Compound	Symmetry	System	Method	Result
Ti₅Mn₄Bi₄	R3m, no. 160	-	GGA-PBE	unit-cell parameter a 4.468 Å; c 43.32 Å
ordered Zn₀.₅Cd₀.₅Se₀.₂₅Te₀.₇₅	R3m, no. 160	-2.4% equibiaxial strain in (0001)	GGA-PBE	unit-cell parameter a 4.344 Å; c 44.42 Å; mass density 5.608 g cm⁻³; average distance from each atom to its closest neighbor 2.635 Å; shortest Cd–X distance (X in the first shell) 2.677 Å; maximum distance from Cd to its first-shell neighbors 2.858 Å